{"formula": "silicon vacancy near the interface of HfO2/SiO2 on the (110) surface of Si", "case": "4.4 Å into the Si from interface 4, the lower (110) face of Si against SiO2, at a site bonded to 4 Si", "xc": "HSE06 hybrid DFT", "remark": "one site in one model; one charge is only metastable; this method missed its lab check", "defect level for the vertical transition from charge +2 to +1, measured from the silicon valence band edge [eV]": -0.16, "reorganization energy in the final charge state, q = +2 → +1 [eV]": 0.21, "ΔQ between the relaxed geometries of charge states +2 and +1 [amu^½ Å]": 2.2}
{"formula": "interstitial H near the interface of Al2O3 on Si(001)", "case": "0.5 Å into the amorphous Al2O3 from interface 1, the upper (001) face of Si against Al2O3, bonded to 1 O at charge +1, bonded to 1 Al at charge -1", "xc": "HSE06 hybrid DFT", "remark": "one site in one model; one charge is only metastable; its rebonding leaves an atom further out short of a bond; its depth differs with its charge; this method missed its lab check; includes rebonding", "defect level for the vertical transition from charge 0 to +1, measured from the silicon valence band edge [eV]": 0.11, "reorganization energy in the final charge state, q = 0 → +1 [eV]": 1.03, "ΔQ between the relaxed geometries of charge states +1 and 0 [amu^½ Å]": 8.7}